Simulation summary

formula  symmetry  theory  theoretical least direct gap [eV]
NaSr2Ni2O6  C2/c  r2SCAN+U  1.27
SrIr2O5  P-1  r2SCAN  0.29
MnCuTeO₅F  #33  r2SCAN+U  1.18
NbNiYO₅  #2  r2SCAN+U  2.02
ZnAg₅Cs₅As₄  #11  HSE06  2.07
NaSc3Sb2O8  P-3m1  HSE06  3.87
NaLiHgO2  Cccm  HSE06  4.26
calcium ferrite-type Al₂MgO₄  -  HSE06  7.14